{"compound": "Hf4InGaC2", "space_group": "R-3m", "system": "1 + 1 superlattice", "method": "GGA-PBEsol", "energy of formation [eV per atom]": -0.77}
{"compound": "Zn2Pt3 intermetallic", "space_group": "R-3m", "method": "SevenNet-0 (machine-learned potential)", "energy of formation [eV per atom]": -0.20}
{"compound": "TaNbCo8Cu2", "space_group": "P-4m2", "system": "1 + 1 superlattice", "method": "r²SCAN", "energy of formation [eV per atom]": -0.01}
{"compound": "Fe2C", "space_group": "Pnnm", "method": "HSE", "remark": "doubtful", "energy of formation [eV per atom]": 0.42, "measured": "Fe2C (phase not stated): formation enthalpy = 4.93 kcal/mol, or 0.0713 eV/atom (298 K)"}
{"compound": "D022 VPd3", "method": "BEEF-vdW", "remark": "doubtful: it includes the strain energy of another functional's geometry", "energy of formation [eV per atom]": -0.19}
{"compound": "palladium sulfide Pd3S", "space_group": "Cmcm", "method": "LDA", "remark": "doubtful: it includes the strain energy of another functional's geometry", "energy of formation [eV per atom]": -0.27}
{"compound": "VWBC", "space_group": "Pmn21", "system": "1 + 1 superlattice", "method": "r²SCAN", "energy of formation [eV per atom]": -0.07}
{"compound": "iridium gallium germanide Ir2GaGe", "space_group": "P21/c", "system": "2 + 2 superlattice", "method": "r²SCAN", "energy of formation [eV per atom]": -0.36}
{"compound": "Po2Bi2S", "system": "sheet", "method": "r2SCAN+D3(BJ)", "energy of formation [eV per atom]": -0.21}
{"compound": "MoCoRhGa intermetallic", "space_group": "P4/nmm", "system": "1 + 1 superlattice", "method": "PET-OMat-S (machine-learned potential)", "energy of formation [eV per atom]": -0.19}
{"compound": "inverse perovskite Ti3InN", "method": "GGA-PBEsol", "energy of formation [eV per atom]": -1.00}
{"compound": "stannic selenide", "space_group": "I-42d", "method": "MACE-MPA-0+D3(BJ) (machine-learned potential)", "remark": "doubtful: it relaxed to a cell whose proportions differ from the given one's by over 8%", "energy of formation [eV per atom]": -0.33, "measured": "SnSe2 (P-3m1): formation enthalpy = -124.7 kJ/mol (298 K)"}
{"compound": "Cu2Al3 intermetallic", "space_group": "P-3m1", "method": "r²SCAN", "energy of formation [eV per atom]": -0.20}
{"compound": "Co2Ir2Rh intermetallic", "space_group": "P4/n", "system": "2 + 2 superlattice", "method": "PET-OMat-S (machine-learned potential)", "energy of formation [eV per atom]": 0.05}
{"compound": "sodium lithium titanium sulfide NaLiTi2S4", "space_group": "P21/m", "system": "2 + 2 superlattice", "method": "r2SCAN+rVV10", "energy of formation [eV per atom]": -1.67}
{"compound": "magnesium phosphide MgP2", "space_group": "I4122", "method": "SG4", "energy of formation [eV per atom]": -0.34}
{"compound": "TiFe2Al", "space_group": "P4/mmm", "method": "GGA-PBEsol", "energy of formation [eV per atom]": -0.45}
{"compound": "Mo4Rh2CoNi intermetallic", "space_group": "Pmm2", "system": "1 + 1 superlattice", "method": "r²SCAN", "energy of formation [eV per atom]": -0.04}
{"compound": "Nb5Mn", "space_group": "Cmmm", "method": "MS-PBEl", "remark": "doubtful: it includes the strain energy of another functional's geometry", "energy of formation [eV per atom]": 0.01}
{"compound": "WV2Re2Al intermetallic", "space_group": "Imm2", "system": "1 + 1 superlattice", "method": "r²SCAN", "energy of formation [eV per atom]": -0.11}
{"compound": "MnCo3Al2Ga2", "space_group": "P4mm", "system": "2 + 2 superlattice", "method": "BEEF-vdW", "energy of formation [eV per atom]": -0.38}
{"compound": "cesium ruthenium iodide Cs2RuI6", "space_group": "Fm-3m", "method": "SevenNet-l3i5 (machine-learned potential)", "energy of formation [eV per atom]": -0.89}
{"compound": "copper chromium telluride CuCrTe2", "space_group": "R-3m", "method": "MACE-MPA-0 (machine-learned potential)", "energy of formation [eV per atom]": -0.03}
{"compound": "ZrTiSe2H2Br2", "space_group": "R3m", "system": "2 + 2 superlattice", "method": "rev-vdW-DF2", "energy of formation [eV per atom]": -1.13}
{"compound": "vanadium tungsten carbide VWC2", "space_group": "Imm2", "method": "r²SCAN", "energy of formation [eV per atom]": -0.19}
{"compound": "NiSnBi2 intermetallic", "space_group": "P3m1", "method": "MACE-MPA-0 (machine-learned potential)", "energy of formation [eV per atom]": 0.21}
{"compound": "Zr2InAl", "space_group": "Cmmm", "method": "OFR2", "energy of formation [eV per atom]": -0.42}
{"compound": "V2Pd", "space_group": "P4/nmm", "method": "GGA-PBEsol", "energy of formation [eV per atom]": -0.19}
{"compound": "VMnCr", "space_group": "Cmme", "system": "2 + 2 superlattice", "method": "PET-OMat-S (machine-learned potential)", "energy of formation [eV per atom]": -0.12}
{"compound": "TaNb2In intermetallic", "space_group": "P2/m", "system": "1 + 1 superlattice", "method": "SevenNet-l3i5 (machine-learned potential)", "energy of formation [eV per atom]": 0.32}
{"compound": "cesium palladium bismuth antimonide Cs2PdBiSb", "space_group": "C2/m", "system": "2 + 2 superlattice", "method": "HSE", "energy of formation [eV per atom]": -0.57}
{"compound": "ordered HfTe0.5Se0.5", "space_group": "Pmc21", "method": "MS-PBEl", "remark": "doubtful: it includes the strain energy of another functional's geometry", "energy of formation [eV per atom]": -0.82}